Simulation summary

At the finite-field PBEsol level, those unreacted O-H bonds that were held in place (5 per cell) around the step O-SiMe3* + SiH2Cl2 → O-SiH2Cl* + SiMe3Cl (earlier: SiMe3(NMe2) binds at O-H and loses NMe2 as HNMe2) on Q³ α-cristobalite SiO2(101) surface (4.9 SiOH nm⁻²) (A_cell = 1.6 nm²) (remark: not checked against measurements; each bond is taken as a local mode) shows a combined infrared band strength of their stretches prior to the step, for polarisation normal to the surface of 21 km/mol.
According to optB88-vdW//rev-vdW-DF2, OH* decomposition into H* and O* on the Al-terminated (110) surface of D0₂₃-structured ZrAl3 (remark: the same calculation in rev-vdW-DF2 missed its lab check) has an activation energy (Ea) relative to the adsorbed reactant state of 0.93 eV.
According to PBEsol ΔSCF on r2SCAN geometries, a defect pair of a substitutional B impurity at the Mg site and a substitutional Li impurity at the Mg site in rock-salt MgO (charge 0, atom: O with 1 B at 1.40 Å, 4 Mg at 2.17 to 2.47 Å and 1 Li at 2.23 Å, 1.4 Å from the defect) (remark: such values missed their lab check) has a ΔEB(O 1s) relative to the perfect crystal of 1.57 eV.
According to PBEsol ΔSCF on r2SCAN+rVV10 geometries, a surface O atom (bonded to H and 2 Al; level with the adsorbate-free surface's top heavy atom) beside reacted EtSH (split into C2H5S (on Al) and H (on O)) on bare a-Al2O3 (adsorbed at a surface density of 0.90 × 10¹⁴ per cm²) (remark: its lab check passed, but had no case like this; one small patch, and a learned potential made the glass; other products may be lower) has an O 1s BE (vs. E_vac of the adsorbate-free surface, one-point calibration to experiment) of 538.77 eV and a binding energy offset of the oxygen 1s photoemission peak from the substrate's own peak of 1.88 eV.